Simulation summary

formula  symmetry  system  theory  Ar LVM energy (lowest of 3 modes, fixed host) [meV]  energy quantum of the second-highest of the three localised argon vibrations with the host held fixed [meV]  highest Ar vibrational frequency ħω in the rigid-lattice approximation [meV]
AuAl2  Fm-3m  interstitial Ar, most stable site, Ar next to 8 Al and 6 Au  r²SCAN  24  24  24